Simulation summary

Q: What does harmonic transition-state theory on rev-vdW-DF2 give for the SiF$_2$(CH$_3$)$_2$* fragmentation step giving SiF$_2$CH$_3$* + CH$_3$* on an Mo(110) slab (remark: this method missed its lab check on barriers; DFT didn't follow the whole path)?
A: The log10 of the forward rate constant in s⁻¹ at 200 °C is 5.3, the log10 of the forward rate constant in s⁻¹ at 300 °C is 6.2, the log10 of the forward rate constant in s⁻¹ at 400 °C is 6.9, the log10 of the reverse rate constant in s⁻¹ at 300 °C, per site at unit coverages is -2.1 and the log10 of the reactive sticking probability at 300 °C is -6.0.

Task: estimate the harmonic transition-state theory on optB88-vdW//rev-vdW-DF2 result for the RuH(PF$_2$)(PF$_3$)* fragmentation step giving RuH(PF$_3$)* + PF$_2$* on an Ru(0001) slab (remark: the same calculation in rev-vdW-DF2 missed its lab check on barriers; the barrier may be too low, as DFT didn't follow the whole path; an earlier saddle may be higher).
Answer: log10 of the forward rate constant in s⁻¹ at 200 °C 5.4, log10 of the forward rate constant in s⁻¹ at 300 °C 6.7 and log10 of the forward rate constant in s⁻¹ at 400 °C 7.6

Q: What does harmonic transition-state theory on rev-vdW-DF2 give for the reaction SiCl* → Cl* + Si* on Ir(111) (remark: this method missed its lab check on barriers)?
A: The log10 of the forward rate constant in s⁻¹ at 200 °C is 3.0, the log10 of the forward rate constant in s⁻¹ at 300 °C is 4.7, the log10 of the forward rate constant in s⁻¹ at 400 °C is 5.9 and the log10 of the reverse rate constant in s⁻¹ at 300 °C, per site at unit coverages is 9.3.

Task: estimate the harmonic transition-state theory on optB88-vdW//rev-vdW-DF2 result for the (CH3)2NNH2* fragmentation step giving N(CH3)2* + NH2* on an Rh(111) slab (remark: the same calculation in rev-vdW-DF2 missed its lab check on barriers).
Answer: log10 of the forward rate constant in s⁻¹ at 200 °C 10.8, log10 of the forward rate constant in s⁻¹ at 300 °C 11.3, log10 of the forward rate constant in s⁻¹ at 400 °C 11.6, log10 of the reverse rate constant in s⁻¹ at 300 °C, per site at unit coverages 1.2 and log10 of the reactive sticking probability at 300 °C 0.0

Q: What does harmonic transition-state theory on r2SCAN+rVV10//rev-vdW-DF2 give for the reaction CF2C(O)CHC(CF3)O* → CF2C(O)CHC(CF2)O* + F* on Cu(111) (remark: the same calculation in rev-vdW-DF2 missed its lab check on barriers)?
A: The log10 of the forward rate constant in s⁻¹ at 200 °C is 4.4, the log10 of the forward rate constant in s⁻¹ at 300 °C is 5.9, the log10 of the forward rate constant in s⁻¹ at 400 °C is 7.0 and the log10 of the reverse rate constant in s⁻¹ at 300 °C, per site at unit coverages is 5.4.

Task: estimate the harmonic transition-state theory on r2SCAN+rVV10//rev-vdW-DF2 result for the ligand dissociation step Al(N(CH$_3$)$_2$)(CH$_3$)_ads → Al(CH$_3$)_ads + N(CH$_3$)$_2$_ads on the Al-terminated Al$_3$Ti(110) slab (remark: the same calculation in rev-vdW-DF2 missed its lab check on barriers).
Answer: log10 of the forward rate constant in s⁻¹ at 200 °C 4.4, log10 of the forward rate constant in s⁻¹ at 300 °C 6.0, log10 of the forward rate constant in s⁻¹ at 400 °C 7.0 and log10 of the reverse rate constant in s⁻¹ at 300 °C, per site at unit coverages 7.6

Task: estimate the harmonic transition-state theory on r2SCAN+rVV10//rev-vdW-DF2 result for the reaction C2H4* → 2 CH2* on Si-terminated C49-TiSi2(021) (axes a < c < b) (remark: the same calculation in rev-vdW-DF2 missed its lab check on barriers).
Answer: log10 of the forward rate constant in s⁻¹ at 200 °C 4.6, log10 of the forward rate constant in s⁻¹ at 300 °C 6.0, log10 of the forward rate constant in s⁻¹ at 400 °C 7.1, log10 of the reverse rate constant in s⁻¹ at 300 °C, per site at unit coverages 5.0 and log10 of the reactive sticking probability at 300 °C 0.0

Task: estimate the harmonic transition-state theory on RPBE//rev-vdW-DF2 result for the Al-terminated γ-TiAl(110) surface reaction TiCl$_4$* + Al(CH$_3$CH(CH$_2$)CH$_3$)2* → TiCl$_3$* + Al(CH$_3$CH(CH$_2$)CH$_3$)2Cl* (remark: may include the slab's own magnetism; the program warned about an electronic state; a lower minimum lies just before the saddle).
Answer: log₁₀(k$_1$/s⁻¹), forward step, per site with θ = 1 for each adsorbed reactant, T = 200 °C 8.1, log₁₀(k$_1$/s⁻¹), forward step, per site with θ = 1 for each adsorbed reactant, T = 300 °C 9.0 and log₁₀(k$_1$/s⁻¹), forward step, per site with θ = 1 for each adsorbed reactant, T = 400 °C 9.5

Task: estimate the harmonic transition-state theory on optB88-vdW//rev-vdW-DF2 result for the reaction (Cp)* → cyclo[CCHCHCHCH]* + H* on Hf/N-terminated HfN(100) (remark: the same calculation in rev-vdW-DF2 missed its lab check on barriers; the program warned about an electronic state).
Answer: log10 of the forward rate constant in s⁻¹ at 200 °C -3.1, log10 of the forward rate constant in s⁻¹ at 300 °C -0.5, log10 of the forward rate constant in s⁻¹ at 400 °C 1.4 and log10 of the reverse rate constant in s⁻¹ at 300 °C, per site at unit coverages 0.7

Q: What does harmonic transition-state theory on r2SCAN+rVV10//rev-vdW-DF2 give for the bond scission of adsorbed CHC that gives C2* and H* on tungsten (110) (remark: the same calculation in rev-vdW-DF2 missed its lab check on barriers)?
A: The log10 of the forward rate constant in s⁻¹ at 200 °C is 3.5, the log10 of the forward rate constant in s⁻¹ at 300 °C is 5.2, the log10 of the forward rate constant in s⁻¹ at 400 °C is 6.4 and the log10 of the reverse rate constant in s⁻¹ at 300 °C, per site at unit coverages is 2.0.